Calculated properties

At the r2SCAN+rVV10 level, the reaction O-H* + Hf(MeCp)2Me(OMe) → O-Hf(MeCp)2Me* + MeOH (Hf(MeCp)2Me(OMe) = methoxo(methyl)bis(methylcyclopentadienyl)hafnium) at a full inhibitor layer of bis(dimethylamino)dimethylsilane (bound by SiMe2(NMe2)2 + H* → SiC4H12N* + C2H7N; 2.1 per nm²), less one molecule per cell, on OH-terminated amorphous SiO<sub>2</sub> (4.1 OH nm⁻²) (supercell area of 1.45 nm²) (remark: one patch of a glass that a learned potential made; the reference layer relaxed to a lower form; the slab has a lower form) shows a shorter reacting H-O distance at the transition state of 1.15 angstrom, a transition-state H-O distance of the reacting pairs, longer of the two of 1.23 angstrom, a shorter reacting Hf-O distance at the transition state of 2.12 angstrom and a transition-state Hf-O distance of the reacting pairs, longer of the two of 2.62 angstrom.